* regular Si atom (as a self-trapping site) near the interface of nitrided SiO2 on Si(001), d = 2.8 Å from interface 1 into a-SiO₂, first shell 2 N / 2 O: HISS (remark: one site in one model; shallow levels aren't counted) thermodynamically stable charge state across the entire band gap of Si 0.00 e